{"compound": "Ba₁₂Ru₃VO₂₈", "space_group": "#1", "method": "r2SCAN", "energy of formation [eV/atom]": -2.12}